We ran EAM (force field) on μ-phase Ta7Ni6 and found that its polycrystalline shear modulus in the Voigt-Reuss-Hill approximation is 40.76 GPa, its E_Hill is 112.1 GPa, its single-crystal elastic constant C11 is 233.2 GPa, its single-crystal elastic constant C12 is 123.3 GPa, its single-crystal elastic constant C13 is 96.77 GPa and its single-crystal elastic constant C33 is 245.3 GPa.
We ran MACE-MPA-0 (machine-learned potential) on Mg4RhNi (I422, no. 97) and found that its polycrystalline shear modulus in the Voigt-Reuss-Hill approximation is 27.12 GPa, its E_Hill is 70.42 GPa, its single-crystal elastic constant C11 is 82.11 GPa, its single-crystal elastic constant C12 is 57.26 GPa, its single-crystal elastic constant C13 is 36.71 GPa and its single-crystal elastic constant C33 is 98.04 GPa.
When La3Ag2Zn (P4/mmm, no. 123) is calculated with PET-OMAD-S (machine-learned potential) (remark: doubtful: it relaxed to a cell whose proportions differ from the given one's by over 8%), the polycrystalline shear modulus in the Voigt-Reuss-Hill approximation is 11.91 GPa, the E_Hill is 33.16 GPa, the single-crystal elastic constant C11 is 64.34 GPa, the single-crystal elastic constant C12 is 56.49 GPa, the single-crystal elastic constant C13 is 47.11 GPa and the single-crystal elastic constant C33 is 49.44 GPa.
We ran DFT (LDA) on Pb7S6Te (R-3m, no. 166) and found that its polycrystalline shear modulus in the Voigt-Reuss-Hill approximation is 36.18 GPa, its E_Hill is 90.98 GPa, its single-crystal elastic constant C11 is 108.7 GPa and its single-crystal elastic constant C12 is 31.94 GPa.
We ran PET-OMat-S (machine-learned potential) on Ta3NbW5 (Imm2, no. 44) and found that its polycrystalline shear modulus in the Voigt-Reuss-Hill approximation is 79.43 GPa, its E_Hill is 214.5 GPa, its highest Γ-point phonon frequency of the simulation cell is 220.8 1/cm, its mixing energy relative to Nb4W5 and Ta4W5 in the I4/mmm structure is -0.446 meV atom⁻¹, its Poisson's ratio (Voigt–Reuss–Hill average) is 0.350 and its longitudinal sound velocity v_l (polycrystalline) is 4.516 km s⁻¹.
We ran PET-OMat-S (machine-learned potential) on Ga4Al2PBi2Sb3 (P1, no. 1) and found that its polycrystalline shear modulus in the Voigt-Reuss-Hill approximation is 26.68 GPa, its E_Hill is 66.73 GPa, its highest Γ-point phonon frequency of the simulation cell is 319.4 1/cm, its mixing energy relative to Ga4Al2PSb5 and Ga4Al2PBi5 in the R3 structure is 1.472 meV atom⁻¹, its Poisson's ratio (Voigt–Reuss–Hill average) is 0.251 and its longitudinal sound velocity v_l (polycrystalline) is 3.861 km s⁻¹.
When Cs3HSe2O8 (C2/m) is calculated with DFT-PBEsol, the polycrystalline shear modulus in the Voigt-Reuss-Hill approximation is 7.94 GPa, the E_Hill is 20.76 GPa, the Poisson's ratio (Voigt–Reuss–Hill average) is 0.308, the longitudinal sound velocity v_l (polycrystalline) is 2.605 km s⁻¹, the polycrystalline transverse sound velocity is 1.373 km s⁻¹ and the Debye temperature from elastic wave velocities is 170.3 K.
When NbV2Ru6Zn3 (Immm, no. 71) is calculated with PET-OMAD-S (machine-learned potential), the polycrystalline shear modulus in the Voigt-Reuss-Hill approximation is 92.89 GPa, the E_Hill is 245.7 GPa, the highest Γ-point phonon frequency of the simulation cell is 265.6 1/cm, the mixing energy relative to NbRu2Zn and VRu2Zn in the Fm-3m structure is 3.836 meV atom⁻¹, the Poisson's ratio (Voigt–Reuss–Hill average) is 0.322 and the longitudinal sound velocity v_l (polycrystalline) is 5.874 km s⁻¹.